Simulation summary

methyl-functionalized amorphous SiO2 (model of SiOCH) with 2.8 Si-CH3/nm² and 1.4 OH/nm², reaction O-H* + Hf(MeCp)2Me(OMe) → O-Hf(MeCp)2Me* + MeOH (Hf(MeCp)2Me(OMe) = methoxo(methyl)bis(methylcyclopentadienyl)hafnium), 1.45 nm² cell
functional: r2SCAN+rVV10
remark: one patch of a glass that a learned potential made; the slab may have a lower form
Bader net atomic charge of the reacting H at the saddle point: 0.64 e
Bader net atomic charge of the reacting Hf at the saddle point: 2.27 e

Cu2O(100) with a bridging OH density of 5.6 nm⁻², as a model of the native oxide on Cu, reaction O-H* + HfCl4 → O-HfCl3* + HCl at a full inhibitor layer of bis(dimethylamino)dimethylsilane (bound by SiMe2(NMe2)2 + H* → SiC4H12N* + C2H7N; 1.4 per nm²), 1.43 nm² cell
functional: r2SCAN+rVV10
Bader net atomic charge of the reacting H at the saddle point: 0.39 e
Bader net atomic charge of the reacting Hf at the saddle point: 2.51 e
Bader net atomic charge of the reacting Cl at the saddle point: -0.43 e